According to HSE06, an indium–nitrogen defect pair ($\mathrm{In_{Hf}}$–$\mathrm{N_{O}}$) in monoclinic HfO$_{2}$ [P2$_{1}$/c, No. 14] (charge +3, spin 1/2, on the O site with 3 Hf at a mean 2.08 Å, about C1 symmetry, nucleus: O with 1 N at 1.37 Å and 3 Hf at 2.24 to 2.38 Å, 1.37 Å from the atom with the most spin) has an isotropic ¹⁷O HFCC of -13.3 MHz, an A$_{dip}$(¹⁷O) (A∥ = A$_{iso}$ + 2A_dip) of -21.3 MHz, a ¹⁷O C$_{Q}$ of -12.3 MHz, an EFG asymmetry parameter η of 0.40, a net spin within the atom's Voronoi cell of 0.108 electrons and a PAW-sphere s spin population of the atom of 0.002 electrons.
At the r2SCAN on HSE06 geometries level, a chlorine–vacancy defect pair ($\mathrm{Cl_{O}}$–$\mathrm{Va_{O}}$) in baddeleyite (ZrO$_{2}$) (charge +2, spin 1/2, on the O site with 3 Zr at a mean 2.09 Å and the O site with 3 Zr at a mean 2.09 Å, about C1 symmetry, nucleus: O with 4 Zr at 2.08 to 2.33 Å, 5.63 Å from the atom with the most spin) (remark: in a test radical the isotropic part was over 25% off the all-electron value) shows an isotropic ¹⁷O HFCC of -8.14 MHz and an A$_{dip}$(¹⁷O) (A∥ = A$_{iso}$ + 2A_dip) of -1.17 MHz.
At the HSE06 level, an interstitial iridium atom in sapphire (Al$_{2}$O$_{3}$) (charge +2, spin 1/2, about Ci symmetry, nucleus: O with 4 Al at 1.90 to 2.15 Å and 1 Ir at 2.03 Å, 2.03 Å from the atom with the most spin, mean of 4 alike) shows an isotropic ¹⁷O HFCC of -3.80 MHz, an A$_{dip}$(¹⁷O) (A∥ = A$_{iso}$ + 2A_dip) of -1.60 MHz, a ¹⁷O C$_{Q}$ of -4.03 MHz, an EFG asymmetry parameter η of 0.60, a net spin within the atom's Voronoi cell of 0.004 electrons and a spin-up minus spin-down p occupation in the atom's PAW sphere of 0.002 electrons.